Calculated properties

Within LDA on r2SCAN+rVV10 geometries, a free-standing Hf0.5Zr0.5O2 slab (parent phase: monoclinic P21/c, orientation: (001), cation layers: 6) (Hf and Zr in alternate planes, 2×1 cell, bare, doped with 1 Sr for Hf and 1 O vacancy per 53 Å² cell, dopants in the second cation layer at the face with the lower vacuum level before doping) (remark: the same calculation in r2SCAN+rVV10 missed its lab check; includes a lasting rearrangement of the host) is found to have an E_seg, energy with the dopant at the segregated site minus that with it at the film center of -0.758 eV per Sr.